reaction Ru(Me-amd)(CO)2* → Ru(CO)2* + Me-amd* on Ru(0001), Me-amd: N,N'-dimethylacetamidinate by RPBE//rev-vdW-DF2 (remark: this method puts whole depositions too far uphill) => reaction energy for separately adsorbed reactants and products -0.07 eV
clean (110) facet of Mo, reaction Mo(PhEt)2 → Mo(PhEt)* + PhEt* (Mo(PhEt)2 = bis(ethylbenzene)molybdenum), 1.12 nm² of surface per supercell by optB88-vdW//r²SCAN+rVV10 (remark: not checked against measurements; a structure isn't fully relaxed) => ΔE_rxn (separated reactants → adsorbed products) -4.61 eV